Computed values

Compound; Symmetry; System; Method; Result
AlVHf3Si3; Pm; +2.4% strain applied along the [010] axis; DFT-PBEsol; "lattice constant a 5.184 Å; lattice constant b 3.810 Å; lattice constant c 6.639 Å; density 8.838 g/cm³; mean distance to the nearest neighbour 2.556 Å; shortest distance from V to its first shell of neighbours 2.563 Å"
AlCoW; P3_112; -; EAM (force field); volume 15 Å³ per atom
SnGe5; Imm2; -; DFT-PBEsol; volume 25 Å³ per atom
MnPbCl2I2; -; free-standing 2D crystal; DFT-PBEsol; ionization potential 5.9 eV